{"compound": "LiZrIrSi", "space_group": "F-43m", "method": "WC", "electron band mass [m_0]": 0.44}
{"compound": "CsTaOI3Br", "space_group": "P1", "method": "HSE06+D3(BJ)", "electron band mass [m_0]": 1.10}
{"compound": "monoclinic Li₂MgSnS₄", "space_group": "No. 10", "method": "r²SCAN+SOC", "electron band mass [m_0]": 0.44}
{"compound": "monoclinic Sn₂TiS₆", "space_group": "No. 12", "method": "HSE06 hybrid DFT", "electron band mass [m_0]": 0.68}
{"compound": "tetragonal Na₂GaAlO₄", "space_group": "No. 82", "method": "DFT (PBEsol)", "electron band mass [m_0]": 0.38}
{"compound": "monoclinic Ag₂Al₂SSe₃", "space_group": "No. 5", "method": "TASK", "electron band mass [m_0]": 0.22}
{"compound": "monoclinic InScGe₂O₇", "space_group": "No. 5", "method": "optB88-vdW", "electron band mass [m_0]": 0.37}
{"compound": "tetragonal ordered Li₃Sb₀.₅As₀.₅", "space_group": "No. 123", "system": "1/1 superlattice", "method": "r2SCAN meta-GGA", "electron band mass [m_0]": 0.37}
{"compound": "HfZr2S6", "space_group": "C2/m", "method": "rVV10", "remark": "doubtful", "electron band mass [m_0]": 0.67}
{"compound": "tetragonal La₂NbAsO₈", "space_group": "No. 119", "method": "DFT (PBEsol)", "electron band mass [m_0]": 0.87}
{"compound": "monoclinic In₂Ga₂S₅Se", "space_group": "No. 5", "method": "MVS", "electron band mass [m_0]": 0.13}
{"compound": "monoclinic CsRbLi₄Cl₆", "space_group": "No. 12", "method": "DFT (PBEsol)", "electron band mass [m_0]": 0.43}
{"compound": "ScBi2InO6", "space_group": "R3", "method": "HLE17", "electron band mass [m_0]": 0.77}
{"compound": "tetragonal MnZnSe₂", "space_group": "No. 115", "method": "HSE06 hybrid DFT", "remark": "not the ground state", "electron band mass [m_0]": 0.20}
{"compound": "hexagonal CsCaCO₃F", "space_group": "No. 187", "method": "EV93", "electron band mass [m_0]": 0.55}
{"compound": "orthorhombic BaMgTe₂", "space_group": "No. 62", "method": "TASK", "electron band mass [m_0]": 0.48}
{"compound": "KTlPdClBr3", "space_group": "Pm", "method": "DFT (PBEsol)", "electron band mass [m_0]": 0.75}
{"compound": "orthorhombic Ba₆ZrSe₅O₃", "space_group": "No. 42", "method": "HSE06 hybrid DFT", "electron band mass [m_0]": 0.42}
{"compound": "tetragonal Rb₂InH₅", "space_group": "No. 107", "method": "DFT (PBEsol)", "electron band mass [m_0]": 0.72}
{"compound": "MgInGaTe2S2", "space_group": "P1", "method": "r2SCAN meta-GGA", "electron band mass [m_0]": 0.22}
{"compound": "Li2HgGeS2Te2", "space_group": "Fmm2", "method": "HSE06 hybrid DFT", "remark": "doubtful", "electron band mass [m_0]": 0.23}
{"compound": "cubic MgNbOsGa", "space_group": "No. 216", "method": "MN15-L", "electron band mass [m_0]": 0.31}
{"compound": "hexagonal NaGeAs", "space_group": "No. 186", "method": "revTPSS", "electron band mass [m_0]": 0.24}
{"compound": "orthorhombic Al₃P₂As", "space_group": "No. 21", "method": "TASK", "electron band mass [m_0]": 0.30}
{"compound": "monoclinic AuAsCO", "space_group": "No. 11", "method": "r²SCAN+D3(BJ)", "electron band mass [m_0]": 0.64}
{"compound": "orthorhombic HfPbGe₂O₈", "space_group": "No. 65", "method": "DFT-LDA", "electron band mass [m_0]": 0.25}
{"compound": "rhombohedral K₃SbTe₃", "space_group": "No. 160", "method": "MGGAC", "electron band mass [m_0]": 0.58}
{"compound": "LiLuPtSn", "space_group": "F-43m", "method": "DFT (PBEsol)", "remark": "doubtful", "electron band mass [m_0]": 1.11}
{"compound": "Na3SbS2Se2", "space_group": "Fmm2", "method": "r2SCAN meta-GGA", "electron band mass [m_0]": 0.81}
{"compound": "trigonal CdZn₅S₅Se", "space_group": "No. 156", "method": "HSE06 hybrid DFT", "electron band mass [m_0]": 0.19}
{"compound": "tetragonal ordered Cd₀.₈Zn₀.₂Te", "space_group": "No. 119", "method": "DFT-LDA", "electron band mass [m_0]": 0.06}
{"compound": "monoclinic Sr₃CaZn₂N₃Cl₃", "space_group": "No. 8", "method": "r2SCAN meta-GGA", "electron band mass [m_0]": 0.31}